## La9Co2Bi9 (space group I4/mmm), (110) face
PBEsol results
E_surf: 0.51 J m-2

## GaTi2TaO8 (space group P2/c), (211) surface
r2SCAN results
E_surf: 1.14 J m-2